| crystal | space group | system | method | remark | result |
|---|---|---|---|---|---|
| GeSSe | - | nanosheet | LDA | doubtful | work function 5.66 eV |
| monoclinic CoPdPtNi2 | Pc, no. 7 | periodic 2/2 multilayer | PET-OMat-S (machine-learned potential) | - | formation energy 0.02 eV/atom |
| tetragonal NaAgCl2 | P4/mmm, no. 123 | periodic 3/3 multilayer | r²SCAN | - | formation energy -1.36 eV/atom |
| InGaSSe | - | nanosheet, two monolayers stacked with a 180° twist, selenium over hollow sites | CHGNet 0.3.0+D3(BJ) (machine-learned potential) | - | binding energy of the two layers 0.420 J/m² |
| trigonal Cs2PdC2 | P-3m1, no. 164 | - | HSE06@PBE | - | theoretical band gap 2.74 eV |
| tetragonal MgGeAs2 | I-42d, no. 122 | - | GLLB-SC | - | hole mass (harmonic mean over directions) 0.204 m_e |
| orthorhombic PtNiGe2 | Pmc2_1, no. 26 | - | PBEsol | - | density of states within about 0.4 eV of the Fermi level 0.323 states/eV per atom |
| trigonal Y2Au2SnGe | P3m1, no. 156 | periodic 1/1 multilayer | PET-OMat-S (machine-learned potential) | - | bulk modulus 83 GPa |